Calculated properties

cubic BaZrO₃, -3% biaxial strain in the (001) plane
functional: PET-MAD-S 1.6+D3(BJ) (machine-learned potential)
strain energy: 32.89 meV atom⁻¹
⟨σ∥⟩ (tension positive): -12.71 GPa

Cs2NaCuO2 (space group C2/m)
functional: DFT-PBEsol
Debye temperature from elastic constants: 123.1 K

DyPdBi (space group F-43m)
functional: DFT-PBE
remark: not the ground state
DOS near EF (about ±0.2 eV): 2.670 states/eV per atom
average band velocity magnitude at EF: 0.581 10⁵ m/s
spin polarisation of the electronic states near the Fermi level: -91.16 %
largest local magnetic moment (spin contribution): 4.636 μB

ordered Hf₀.₅Ti₀.₅Ge (space group Pmmn, #59)
functional: DFT-PBE
DOS near EF (about ±0.4 eV): 0.502 states/eV per atom

Mo₂Fe (space group Fmmm, #69)
functional: DFT-PBE
longest center-to-vertex distance in the Fe coordination polyhedron: 3.147 angstrom

Sc₄FeAu₉Si₇ (space group P6̄, #174)
functional: DFT-PBE
average volume per atom: 18.0 Å³ per atom

LiInPb2O6 (space group Pmm2)
functional: DFT-PBE
remark: doubtful
DOS near EF (about ±0.2 eV): 0.031 states/eV per atom

B₂NP (space group P6̄m2, #187), at 1 GPa
functional: DFT (LDA)
hole conductivity effective mass (directional harmonic mean): 0.077 m_0

BaH₂Cu₃V₂O₁₀ (space group C2/m, #12)
functional: DFT-PBEsol
DOS near EF (about ±0.4 eV): 0.386 states/eV per atom

Hf₂CuZnSi₄ (space group P4̄m2, #115)
functional: rSCAN
DOS near EF (about ±0.2 eV): 0.136 states/eV per atom

ordered Hf₀.₅Ti₀.₅WO₅ (space group Pmm2, #25)
functional: PET-OMat-S (machine-learned potential)
lowest optical phonon frequency at Γ (imaginary shown as negative): -325.2 cm^-1

TlO₄Cl (space group F4̄3m, #216), +1.5% biaxial strain in the (110) plane
functional: revPBE
remark: doubtful
conduction-band effective mass: 0.83 m_0